Computed values

crystal, symmetry, case, theory, remark, result
In2Sn2O6IBr, Fmmm, -, SevenNet-0 (machine-learned potential), -, enthalpy of formation -0.9 eV/atom
TiIn3O6, R3, -, GGA-PBE, -, V/N 13 A^3/atom
ordered Mg0.25Cd0.25Zn0.5O, P3m1, "Cu_{Zn} center (site 1 of 2), 1 out of 8", GGA-PBEsol, -, net μ_spin per cell 1 Bohr magnetons; largest local spin magnetic moment μ_spin 0.554 Bohr magnetons
ZrNF(001) surface, P21/c, 7.9 Å slab, GGA-PBEsol, -, electron affinity 1.5 eV
Ru3Ti2Al, P-3m1, -, WC, doubtful: it includes the strain energy of another functional's geometry, enthalpy of formation -0.8 eV/atom
SnGe2, P-6m2, "neutral Ge interstitial, 36-atom cell", GGA-PBEsol, doubtful, net μ_spin per cell 0.362 Bohr magnetons; largest local spin magnetic moment μ_spin 0.079 Bohr magnetons
2H-SiC, P63mc, "As substituting for C, 1 in 24", PBE0, doubtful, net μ_spin per cell 0.000 Bohr magnetons; largest local spin magnetic moment μ_spin 0.000 Bohr magnetons
TaNbCr4, F-43m, "Zr substituting for Ta, 1 in 4", vdW-DF-C09, -, D(E) averaged from about 0.4 eV below to about 0.4 eV above EF 1.013 states/eV per atom